We ran HSEsol+SOC on Pt$_{3}$Al (space group I4/mcm, tetragonal) and found that its electronic density of states near the Fermi level (within about 0.4 eV) is 0.404 states/eV per atom.

We ran HSE06 on ordered Mg$_{0.4}$Cd$_{0.4}$Zn$_{0.2}$Se (space group Imm2, orthorhombic) and found that its computed minimum direct energy gap is 2.366 eV.

We ran MS1 on Cs2AuH (space group R-3m) and found that its conduction-band effective mass is 0.43 m_e.

When ordered Cs$_{0.5}$K$_{0.25}$Rb$_{0.25}$AuSe (space group Imm2, orthorhombic) is calculated with SCAN, the computed bandgap is 2.02 eV.

We ran r2SCAN on Rb$_{5}$CuSb$_{2}$ (space group R$\bar{3}$m, rhombohedral) and found that its enthalpy of formation is -0.47 eV atom⁻¹.

We ran HSE06 on titania(B) (ε = +1% along [010], all other strain components zero) and found that its computed bandgap is 4.32 eV. In the lab, TiO2 (TiO2 (B), C2/m) shows a band gap of 3.0 eV (n-type).

When Ca2AuMg (space group P4/mmm) is calculated with rev-vdW-DF2, the V/N is 26.3 Å^3/atom.

We ran r2SCAN on Sc3HfAl2C2 (space group P3m1) (on the lattice of Sc3HfSn2C2) and found that its electronic density of states near the Fermi level (within about 0.2 eV) is 0.502 states/eV per atom.